[r2SCAN with HSE06 band edges] Au₂Se₄O₁₁ [C2/c, no. 15], oxygen vacancy defect, at (0.13, 0.05, 0.75), Wyckoff 8f (remark: further charges may be stable): E_ZPL (hole capture, initial charge 0) = 1.62 eV, dFC (hole capture, initial charge state 0) = 0.51 eV, average phonon energy ⟨ħω⟩ for hole trapping at a defect of charge 0 = 58 meV, classical activation barrier to radiationless hole capture at a centre of charge 0 = 0.60 eV, Eem (radiative h⁺ capture, initial charge 0) = 1.11 eV, photoluminescence linewidth at 300 K for recombination of a valence-band hole with the defect in charge state 0 = 0.45 eV
[r2SCAN with HSE06 band edges] MgCN₂ [R3̄m, no. 166], magnesium vacancy defect (remark: further charges may be stable): zero-phonon line energy E_ZPL for capture of an electron by the defect with charge -1 = 3.40 eV, Franck–Condon relaxation energy on electron trapping by the -1 charge state = 0.86 eV, average vibrational quantum for electron capture by a centre of charge -1 = 63 meV, S (Huang–Rhys, lower bound) for e⁻ capture at q = -1 = 13.7, classical electron capture barrier ΔEb (initial charge -1) = 1.86 eV, PL peak position for radiative electron capture by the -1 charge state = 2.53 eV
[r2SCAN+U] W₃Ca₂O₈ [Cm, no. 8], (223̄) surface, terminated by Ca2WO4 (out of W3Ca2O8), with W3Ca2O8 beneath, from the bulk band edges: IP = 3.92 eV
[HSE06 hybrid DFT] AlN, calcium dopant on an aluminum site adjacent to a beryllium dopant on an aluminum site: total magnetic moment in charge state 0 = 0 Bohr magnetons, total magnetic moment in charge state -1 = 1 Bohr magnetons, total magnetic moment in charge state -2 = 0 Bohr magnetons
[r2SCAN+rVV10 with HSE06 band edges] AlCd₂AgTe₄ [I4̄2m, no. 121], silicon dopant on an aluminum site: no. of unpaired electrons for defect charge +1 = 0.00, no. of unpaired electrons for defect charge 0 = 1, no. of unpaired electrons for defect charge -1 = 0.00
[r2SCAN+rVV10] AgCuHgGeTe4 [I-4], (101) surface, ending in half a plane of Te over Ag: electron work function = 5.15 eV
[PBE0] HfZrO4 [Pc], Sr on Hf's site next to Y on Hf's site, an ordered alloy (remark: the host may rearrange around Sr_Hf–Y_Hf(+2); the host may rearrange around Sr_Hf–Y_Hf(+1)): trap level Et − Ev (+/2+) = 0.80 eV
[r2SCAN with HSE06 band edges] LiNbO3-type SnZnO₃, native oxygen interstitial: zero-phonon line energy E_ZPL for capture of an electron by the defect with charge +1 = 1.80 eV, Franck–Condon relaxation energy on electron trapping by the +1 charge state = 1.05 eV, average vibrational quantum for electron capture by a centre of charge +1 = 67 meV, S (Huang–Rhys, lower bound) for e⁻ capture at q = +1 = 15.7, classical electron capture barrier ΔEb (initial charge +1) = 0.13 eV, PL peak position for radiative electron capture by the +1 charge state = 0.74 eV
[r2SCAN with HSE06 band edges] Y₂O₂Te [I4/mmm, no. 139], yttrium vacancy defect, defect formation energy minimized over growth conditions (remark: further charges may be stable): ΔEf(q = -2) with the Fermi energy at the VBM = 4.10 eV, ΔEf(q = -3) with the Fermi energy at the VBM = 4.70 eV
[r2SCAN meta-GGA] 4H-SiC, oxygen at an interstitial site adjacent to a chlorine dopant on a carbon site: binding energy of the complex for (Cl_C-Oᵢ)••• from Cl_C••• + Oᵢ× (isolated defects minus complex) = 0.33 eV, binding energy of the complex for (Cl_C-Oᵢ)• from Cl_C• + Oᵢ× (isolated defects minus complex) = 3.12 eV, binding energy of the complex for (Cl_C-Oᵢ)× from Cl_C× + Oᵢ× (isolated defects minus complex) = 3.01 eV, binding energy of the complex for (Cl_C-Oᵢ)′ from Cl_C• + Oᵢ′′ (isolated defects minus complex) = 2.38 eV
[r2SCAN+rVV10 with HSE06 band edges] Cs2TeI6 [Fm-3m], Tb on Te's site, in equilibrium with the phases into which the crystal would decompose (remark: further charges may be stable): formation energy (EF = Eg/2) = 0.59 eV
[HSE06 hybrid DFT] SrMg2As2 [P-3m1], (10-12) surface, ending in half a plane of Sr over Mg, from the bulk band edges: CBM depth below vacuum = 1.70 eV
[r2SCAN meta-GGA] Pt₄Ti₂HfSb₄ [I4̄2m, no. 121], (001) surface, terminated by half a layer of HfSb₂, with 2 Pt beneath: electron work function = 4.21 eV
[r2SCAN meta-GGA] schafarzikite-type MgSb₂O₄: hull distance = 0.0 meV/atom, E_coh per atom = 4.51 eV/atom, ρ = 5.11 g/cm^3, ΔEf with SOC = -1.901 eV/atom [experiment: density = 5.09 g/cm³]
[r2SCAN with HSE06 band edges] GaPSeS3 [P1], Se vacancy: trap level Et − Ev (+/2+) = 0.60 eV, trap depth Ec − Et (+/2+) = 2.53 eV, trap level Et − Ev (0/+) = 0.83 eV, donor ionization energy (0/+) = 2.31 eV, acceptor ionization energy (-/0) = 2.04 eV, trap depth Ec − Et (-/0) = 1.09 eV
[r2SCAN with HSE06 band edges] SrCaF4 [R-3m], Sr vacancy, in the growth that favours it most (remark: further charges may be stable): ΔEf(q = +1) with the Fermi energy at the VBM = 3.10 eV, ΔEf(q = 0) with the Fermi energy at the VBM = 4.19 eV, ΔEf(q = -1) with the Fermi energy at the VBM = 5.76 eV, ΔEf(q = -2) with the Fermi energy at the VBM = 7.62 eV